Simulation summary

Within DFT (LDA), TaWN (P3m1) (3 + 3 superlattice) is found to have a volume of 12 Å³/atom.

Within MACE-MPA-0 (machine-learned potential), NbReW (Cmme) (superlattice with a 2 + 2 repeat) is found to have a volume of 16 Å³/atom.